Calculated properties

Q: What does r2SCAN+rVV10 give for F-43m CuCl(110) on I-42d CuGaS2(110)?
A: The work of separation (WoS) is 0.80 J m-2, the shortest cross-interface distance d_min is 2.17 Å and the interface dipole Δ is -0.14 eV.

Task: estimate the r2SCAN+rVV10 result for CuPd (110) on a Hf-terminated orthorhombic perovskite-type strontium hafnate (010) substrate (remark: this method failed a lab check: a work of adhesion's change between two substrates).
Answer: work of separation (WoS) 1.43 J m-2, work of adhesion (lesser of the work of separation and twice the metal surface energy) 1.43 J m-2 and contact angle 105 degrees